PBEsol+D3 gives SrTeO4 (010) (P2/c, No. 13) (12.1 Å thin film) an ionization energy of 5.38 eV.

TASK predicts that a sheet of GaSBr (Pmn21) (1 layer) has an ionization energy of 7.23 eV.

PBEsol gives Cs2PoI6 (111) (Fm-3m, No. 225) (13.5 Å thin film) an ionization energy of 5.75 eV.

TM predicts that ZnTiO3 (010) (P-1, No. 2) (9.7 Å thin film) has an ionization energy of 7.15 eV.

r2SCAN gives As substituting for P in a sheet of NaAlP2Se6 (25% As) an ionization energy of 6.44 eV.

LDA gives a two-dimensional crystal of Si2Se an ionization energy of 4.90 eV.

HSE06 gives KCdAs (100) (P4/nmm, No. 129) (6.8 Å thin film) an ionization energy of 3.75 eV.

PBEsol predicts that Sc2Ag2SnS6 (010) (C2/m, No. 12) (5.6 Å thin film) has an ionization energy of 4.88 eV.

HISS gives a neutral Sb-on-Te antisite (3-fold site) in a sheet of Bi2Sb2Se3Te3 (20-atom cell) (remark: doubtful) an ionization energy of 5.55 eV.

HSE12+SOC gives InAlTe3 (010) (P21/c, No. 14) (16.2 Å thin film) (remark: doubtful: the cells may differ in a second way, such as a distortion that only some of them made, so their differences needn't come from the stated change) an ionization energy of 5.95 eV.

HISS gives Mg2SnSiAs4 (100) (I-4, No. 82) (6.0 Å thin film) an ionization energy of 5.52 eV.

MGGAC gives Ra2PdO3 (100) (Immm, No. 71) (7.9 Å thin film) an ionization energy of 1.84 eV.

sX-LDA gives a two-dimensional crystal of Bi2S2Te (R3m, No. 160) (2-layer slab) (remark: doubtful) an ionization energy of 6.74 eV.

LDA predicts that a two-dimensional crystal of YInI6 (C2, No. 5) (1 ML) has an ionization energy of 6.67 eV.

LDA predicts that InAl4N5 (100) (I-4, No. 82) (10.6 Å thin film) has an ionization energy of 6.10 eV.

r2SCAN predicts that In3P2Sb (110) (Cmc21, No. 36) (12.7 Å thin film) has an ionization energy of 5.23 eV.

HSE06 predicts that Cd4HgS3Te2 (010) (Cm, No. 8) (8.6 Å thin film) has an ionization energy of 6.08 eV.

LDA gives a two-dimensional crystal of Hf3TiS6Se2 (Cm, No. 8) (1 ML) an ionization energy of 6.05 eV.

r2SCAN+rVV10 gives Mg2Si (111) (Fm-3m, No. 225) (14.6 Å thin film) an ionization energy of 3.39 eV.

HISS predicts that the (010) surface of Na3SbCo2O6 (C2/m) (13.6 Å film) has an ionization energy of 5.66 eV.

HSE06+D3(BJ) predicts that a sheet of HfSn2S4Se2 (C2/m) (2 layers) has an ionization energy of 6.63 eV.

r2SCAN predicts that LaOH (110) (F-43m, No. 216) (11.9 Å thin film) has an ionization energy of 4.54 eV.

rVV10 gives a two-dimensional crystal of rhombohedral CrI3 (1 ML) an ionization energy of 5.85 eV.

HSE06 predicts that HfGeSi2O8 (100) (Cmm2, No. 35) (9.2 Å thin film) has an ionization energy of 8.13 eV.

r2SCAN predicts that KBr3 (001) (P-1, No. 2) (14.0 Å thin film) has an ionization energy of 6.43 eV.

MS-PBEl gives Ga2BAs3 (100) (I-4m2, No. 119) (9.4 Å thin film) an ionization energy of 4.55 eV.

HSE12 predicts that Te substituting for Se in a sheet of Th2S2SeH2 (1 in 4) has an ionization energy of 7.98 eV.

PBEsol gives AcCuF6 (11-20) (R-3m, No. 166) (10.7 Å thin film) an ionization energy of 8.58 eV.

PBEsol predicts that anatase-type TaNO (110) (9.7 Å thin film) has an ionization energy of 6.35 eV.

HSE06 predicts that CdSn3Se4 (10-10) (R-3m, No. 166) (3.6 Å thin film) has an ionization energy of 4.78 eV.

PBEsol predicts that Tl2Cu2HfSe4 (010) (C2/m, No. 12) (7.7 Å thin film) has an ionization energy of 5.05 eV.

LDA predicts that the (100) surface of Pb2Cd2SnSe5 (R-3m) (10.7 Å film) has an ionization energy of 4.61 eV.